DFT results

| formula | space group | system | theory | remark | smallest-magnitude principal value of the ⁵¹V hyperfine tensor [MHz] | middle ⁵¹V HFC tensor eigenvalue (sorted by absolute value) [MHz] | ⁵¹V principal hyperfine parameter Aii of greatest magnitude [MHz] | core-electron contribution to the ⁵¹V Fermi contact coupling [MHz] |
|---|---|---|---|---|---|---|---|---|
| rutile SnO2 | P4_2/mnm | vanadium replacing Sn, charge 0, spin 1/2, about D2h symmetry, nucleus: V with 6 O at 1.95 to 1.97 Å, part of the defect and with the most spin | HSE06 hybrid DFT | transition-metal guests' couplings missed their lab check; the orbital term is left out, and may be large | 26.9 | -30.9 | -330 | -262 |